Within PBE, RbK₅S₆ (space group #38) is found to have a lowest zone-center optical phonon frequency (negative if imaginary) of 67.48 cm-1 and an orientationally averaged electronic relative permittivity εr,∞ of 3.066.